First-principles data

Crystal  Space group  System  Functional  Remark  Result
SnCdPb2Te4  P4mm  -  HSE  -  density of states within about 0.2 eV of the Fermi energy 0.041 states/eV per atom
V3P  I-4  (110) surface, 13.1 Å film  r²SCAN  -  density of states within about 0.2 eV of the Fermi energy 0.836 states/eV per atom
SnRa2  Fm-3m  -  SCAN+rVV10  doubtful  density of states within about 0.2 eV of the Fermi energy 0.238 states/eV per atom
AlCu3Co  I4mm  (110) surface, 5.6 Å film  HSE  -  density of states within about 0.2 eV of the Fermi energy 0.315 states/eV per atom; spin polarization around the Fermi energy -13.35 %
Zr4TaN4  I4/m  -  rev-vdW-DF2  -  density of states within about 0.2 eV of the Fermi energy 0.320 states/eV per atom
ZnTi2Ge3  -  (110) slab, about 8 Å thick (on the ordered crystal's own axes), with Hf for the outermost Ti  vdW-DF-cx  -  density of states within about 0.2 eV of the Fermi energy 0.487 states/eV per atom
Al3ZnPt4  I4/mmm  (100) surface, 6.0 Å film  GGA-PBEsol  -  density of states within about 0.2 eV of the Fermi energy 0.436 states/eV per atom
Ta3Cr  P4/mmm  (110) surface, 8.9 Å film  HSE  -  density of states within about 0.2 eV of the Fermi energy 0.631 states/eV per atom
Ag2Te2Se  C2/m  -  r²SCAN  -  density of states within about 0.2 eV of the Fermi energy 0.518 states/eV per atom
SrMg2Ag2Sn2  R-3m  (10-10) surface, 5.4 Å film  LDA  -  density of states within about 0.2 eV of the Fermi energy 0.362 states/eV per atom
GaNiLa2Si2  Imm2  (100) surface, 6.2 Å film  r²SCAN  -  density of states within about 0.2 eV of the Fermi energy 0.821 states/eV per atom
TiCeGe  P4/nmm  (001) surface, 15.5 Å film  LDA  -  density of states within about 0.2 eV of the Fermi energy 2.909 states/eV per atom; spin polarization around the Fermi energy 24.90 %; largest single-site spin moment (m_max) 0.612 Bohr magnetons
AlGa2  P4/mmm  -  r²SCAN  -  density of states within about 0.2 eV of the Fermi energy 0.384 states/eV per atom; Fermi-surface average of v_F 11.73 10⁵ m/s
Ag3Au2  Immm  (001) surface, 7.2 Å film  GGA-PBEsol  -  density of states within about 0.2 eV of the Fermi energy 0.283 states/eV per atom
Zr3VIn2C2  P3m1  (11-20) surface, 8.1 Å film  r2SCAN+D3(BJ)-ATM  -  density of states within about 0.2 eV of the Fermi energy 0.612 states/eV per atom
La4N2O  -  (11-20) slab, about 9 Å thick (on the ordered crystal's own axes), with Gd for the outermost La  r²SCAN  doubtful: the cell isn't fully relaxed  density of states within about 0.2 eV of the Fermi energy 0.331 states/eV per atom; spin polarization around the Fermi energy 12.59 %; largest single-site spin moment (m_max) 6.979 Bohr magnetons